Simulation summary

Within PBEsol ΔSCF on r2SCAN+rVV10 geometries, a C atom (in C4F6; bonded to 2 F and C) of reacted hexafluorobutadiene (turned into C5H3F6 (with CH3 from the slab, on Si)) on α-cristobalite SiO2(101) with 2.4 OSiMe3 and 2.4 OH per nm² (coverage 0.61 per nm²) (remark: not checked against measurements; one of several forms of this termination; other products may be lower) is found to have a core-level C 1s binding-energy shift (relative to C bonded to 2 F and C in gaseous C4F6) of -1.67 eV. A C atom (bonded to 3 H and C) of intact adsorbed EtSH on clean Mo(110) surface (coverage 0.89 per nm²) was studied in PBEsol ΔSCF on r2SCAN+rVV10 geometries (remark: not checked against measurements; at best metastable, as a reacted form is lower; the hole is probably overscreened in this small cell; a charge-transfer final state, so the main line may lie higher), where its core-level C 1s binding-energy shift (relative to C bonded to 3 H and C in gaseous EtSH, after adding the adsorbate-free surface's work function) equals -0.90 eV. Within PBEsol ΔSCF on r2SCAN+rVV10 geometries, a C atom (in C8H21N2Si; bonded to 3 C and N; C-C 1.52 to 1.53 Å, C-N 1.52 Å) of reacted SiH2(NHtBu)2 (split into C8H21N2Si (on Co and Si) and H (on Co and Si)) on pristine CoSi₂(111) terminated by a complete Si–Co–Si triple layer (coverage 0.91 per nm²) (remark: not checked against measurements; other products may be lower) is found to have a core-level C 1s binding-energy shift (relative to C bonded to N and 3 C in gaseous SiH2(NHtBu)2, after adding the adsorbate-free surface's work function) of -0.11 eV. A C atom (bonded to H, O and C, and to O of the surface) of intact adsorbed butanal on a-HfO₂ (6.7 OH/nm²) (coverage 0.84 per nm²) was studied in r2SCAN ΔSCF on r2SCAN+rVV10 geometries (remark: not checked against measurements; one small patch, and a learned potential made the glass; a bond of the surface opens), where its core-level C 1s binding-energy shift (relative to C bonded to H, O and C in gaseous butanal) equals -1.34 eV, its initial-state part of the C 1s shift (relative to C bonded to H, O and C in gaseous butanal) equals 0.42 eV and its final-state (screening) part of the C 1s shift (relative to C bonded to H, O and C in gaseous butanal) equals -1.76 eV. Within r2SCAN ΔSCF on r2SCAN+rVV10 geometries, a C atom (bonded to N and 3 C; one of 2 alike) of intact adsorbed SiH2(NHtBu)2 on clean (0001) face of Al₂O₃ in the alpha phase (coverage 0.73 per nm²) (remark: not checked against measurements; partly dissociated, with a bond stretched by over 18%; a bond of the surface opens) is found to have a core-level C 1s binding-energy shift (relative to C bonded to N and 3 C in gaseous SiH2(NHtBu)2) of -0.27 eV, an initial-state part of the C 1s shift (relative to C bonded to N and 3 C in gaseous SiH2(NHtBu)2) of 0.52 eV and a final-state (screening) part of the C 1s shift (relative to C bonded to N and 3 C in gaseous SiH2(NHtBu)2) of -0.79 eV. A C atom (in C12H33HfN4; bonded to 3 H and C; C-C 1.53 Å; one of 3 alike) of reacted Hf(NEtMe)4 (turned into C12H33HfN4 (with H from the slab, on O)) on Si(100)(2×1) with 0.5 ML OH and 0.5 ML H paired on each dimer, with OH confined to one side of the row (coverage 0.42 per nm²) was studied in r2SCAN ΔSCF on r2SCAN+rVV10 geometries (remark: not checked against measurements; other products may be lower), where its core-level C 1s binding-energy shift (relative to C bonded to 3 H and C in gaseous Hf(NEtMe)4) equals -0.46 eV, its initial-state part of the C 1s shift (relative to C bonded to 3 H and C in gaseous Hf(NEtMe)4) equals 0.31 eV and its final-state (screening) part of the C 1s shift (relative to C bonded to 3 H and C in gaseous Hf(NEtMe)4) equals -0.77 eV. Within r2SCAN ΔSCF on r2SCAN+rVV10 geometries, a C atom (bonded to 2 F and C, and to O of the surface) of intact adsorbed hexafluorobutadiene on Ru(0001)-(2×2) with 0.25 ML of O in hcp sites (coverage 0.99 per nm²) (remark: not checked against measurements; at best metastable, as a reacted form is lower; a bond of the surface opens) is found to have a core-level C 1s binding-energy shift (relative to C bonded to 2 F and C in gaseous C4F6, after adding the adsorbate-free surface's work function) of -0.95 eV, an initial-state part of the C 1s shift (relative to C bonded to 2 F and C in gaseous C4F6, after adding the adsorbate-free surface's work function) of 1.04 eV and a final-state (screening) part of the C 1s shift (relative to C bonded to 2 F and C in gaseous C4F6, after adding the adsorbate-free surface's work function) of -1.99 eV. Within PBEsol ΔSCF on r2SCAN+rVV10 geometries, a C atom (in C6H18HfN3; bonded to 3 H and N; one of 6 alike) of the adsorbed product of the step N-H* + HfCp(NMe2)3 → N-Hf(NMe2)3* + CpH on β-Si₃N₄ (0001) facet functionalized with NH₂ at 6.0/nm² and NH at 6.0/nm² (coverage 0.67 per nm²) (remark: not checked against measurements; the product may have lower forms) is found to have a core-level C 1s binding-energy shift (relative to C bonded to 3 H and N in gaseous HfCp(NMe2)3) of -1.53 eV. Within HSE06 ΔSCF, a C atom (bonded to 1 O at 1.45 Å and 3 Si at 1.86 to 1.92 Å; 2.2 Å from the defect's centre; 0.7 Å into the 4H-SiC from the interface) at a Si dangling bond (backed by three C) with added F (charge 0; 0.2 Å into the 4H-SiC from the interface) in a stack of SiO2 on 4H-SiC(11-20) (remark: atoms' shifts narrowly missed their lab check; one small model of the interface) is found to have a core-level C 1s binding-energy shift (relative to the same atom without the defect) of 0.05 eV. Within HSE06 ΔSCF on r2SCAN+rVV10 geometries, a C atom (in C9H24HfN3; bonded to 2 H, N and C; one of 3 alike) of the adsorbed product of the step O-H* + Hf(NEtMe)4 → O-Hf(NEtMe)3* + HNEtMe on Ge(100)-(2×1), with one OH and one H on each dimer, and every OH on the same side of the row (coverage 0.78 per nm²) (remark: not checked against measurements; the product may have lower forms) is found to have a core-level C 1s binding-energy shift (relative to C bonded to 2 H, N and C in gaseous Hf(NEtMe)4) of -0.56 eV. Within r2SCAN ΔSCF on r2SCAN+rVV10 geometries, a C atom (bonded to H, 2 C and Ru, and to W of the surface) of intact adsorbed RuCp2 on bare W(110) (coverage 0.88 per nm²) (remark: not checked against measurements; partly dissociated, with a bond stretched by over 18%) is found to have a core-level C 1s binding-energy shift (relative to C bonded to H, 2 C and Ru in gaseous RuCp2, after adding the adsorbate-free surface's work function) of -0.58 eV, an initial-state part of the C 1s shift (relative to C bonded to H, 2 C and Ru in gaseous RuCp2, after adding the adsorbate-free surface's work function) of 2.27 eV and a final-state (screening) part of the C 1s shift (relative to C bonded to H, 2 C and Ru in gaseous RuCp2, after adding the adsorbate-free surface's work function) of -2.85 eV. Within PBEsol ΔSCF on r2SCAN+rVV10 geometries, a C atom (bonded to 3 H and C; C-C 1.50 Å) of intact adsorbed acetylacetone (enol) on clean Ir(111) surface (coverage 0.98 per nm²) (remark: not checked against measurements) is found to have a core-level C 1s binding-energy shift (relative to C bonded to 3 H and C in gaseous Hacac, 1.49 Å from its heavy neighbour, after adding the adsorbate-free surface's work function) of -1.24 eV. Within HSE06 ΔSCF on r2SCAN geometries, a V_C-As_C pair in C (Fd3̄m) (charge -1, atom: C with 3 C at 1.51 to 1.55 Å and 1 As at 1.99 Å, 2.0 Å from the defect) (remark: such values missed their lab check) is found to have a core-level C 1s binding-energy shift (relative to the perfect crystal) of -2.30 eV. A C atom (bonded to 3 H and I) of intact adsorbed CH3I on clean Cu(111) surface (coverage 1.14 per nm²) was studied in PBEsol ΔSCF on r2SCAN+rVV10 geometries (remark: not checked against measurements), where its core-level C 1s binding-energy shift (relative to C bonded to 3 H and I in gaseous CH3I, after adding the adsorbate-free surface's work function) equals -2.44 eV. A C atom (bonded to 3 F and C) of intact adsorbed CF3COOH on bare NiAl(110) (coverage 1.08 per nm²) was studied in RPBE ΔSCF on r2SCAN+rVV10 geometries (remark: not checked against measurements), where its core-level C 1s binding-energy shift (relative to C bonded to 3 F and C in gaseous CF3COOH, after adding the adsorbate-free surface's work function) equals -2.90 eV. Y on Si's site in 4H-SiC (P63mc) (4H polytype, charge -1, on the Si site with 4 C at 1.88 to 1.89 Å, atom: C with 3 Si at 1.81 to 1.82 Å and 1 Y at 2.22 Å, 2.2 Å from the defect) was studied in HSE06 ΔSCF on r2SCAN geometries (remark: such values missed their lab check), where its core-level C 1s binding-energy shift (relative to the same site in the perfect crystal) equals -1.58 eV and its core-level C 1s binding-energy shift (relative to the mean over C's sites in the perfect crystal) equals -1.60 eV. A C atom (in C2H5S; bonded to 3 H and C) of reacted EtSH (split into C2H5S (on Si) and H (on Si)) on bare NiSi(010), in the setting Pnma, whose b is the shortest axis (coverage 0.89 per nm²) was studied in PBEsol ΔSCF on r2SCAN+rVV10 geometries (remark: not checked against measurements; the thin slab distorts; the surface is metastable, as it has a lower form; other products may be lower), where its core-level C 1s binding-energy shift (relative to C bonded to 3 H and C in gaseous EtSH, after adding the adsorbate-free surface's work function) equals -1.07 eV. Within RPBE ΔSCF on r2SCAN+rVV10 geometries, a C atom (bonded to 2 H and O, and to 2 Ru of the surface) of intact adsorbed HCHO on clean RuAl(110) surface (coverage 1.00 per nm²) (remark: not checked against measurements) is found to have a core-level C 1s binding-energy shift (relative to C bonded to 2 H and O in gaseous HCHO, after adding the adsorbate-free surface's work function) of -4.30 eV. Within PBEsol ΔSCF on r2SCAN+rVV10 geometries, a C atom (in C3H9Si; bonded to 3 H and Si; one of 3 alike) of the adsorbed product of the step SiMe3(NMe2) → SiMe3* + NMe2* on bare Pt(111) (coverage 0.94 per nm²) (remark: not checked against measurements; the program warned about the relaxation's electronic state; the product may have lower forms) is found to have a core-level C 1s binding-energy shift (relative to C bonded to 3 H and Si in gaseous SiMe3(NMe2), after adding the adsorbate-free surface's work function) of -0.80 eV. Within HSE06 ΔSCF on r2SCAN+rVV10 geometries, a C atom (in C4H10In; bonded to 2 H, C and In; one of 2 alike) of reacted InEt3 (split into C4H10In (on O) and C2H5 (on In)) on InGaZnO₄ (amorphous, bare surface) (coverage 0.86 per nm²) (remark: not checked against measurements; one small patch, and a learned potential made the glass; other products may be lower) is found to have a core-level C 1s binding-energy shift (relative to C bonded to 2 H, C and In in gaseous InEt3) of 0.43 eV. A C atom (bonded to 3 H and C; one of 2 alike) of intact adsorbed acetylacetone (enol) on bare MgO(100) (coverage 0.71 per nm²) was studied in r2SCAN ΔSCF on r2SCAN+rVV10 geometries (remark: not checked against measurements; at best metastable, as a reacted form is lower), where its core-level C 1s binding-energy shift (relative to C bonded to 3 H and C in gaseous Hacac, 1.50 Å from its heavy neighbour) equals -0.42 eV, its initial-state part of the C 1s shift (relative to C bonded to 3 H and C in gaseous Hacac, 1.50 Å from its heavy neighbour) equals 0.52 eV and its final-state (screening) part of the C 1s shift (relative to C bonded to 3 H and C in gaseous Hacac, 1.50 Å from its heavy neighbour) equals -0.94 eV.